When Cs2PoBr2Cl4 (space group I4/mmm) is calculated with rMS-RPBEl, the formation energy is -1.30 eV atom⁻¹.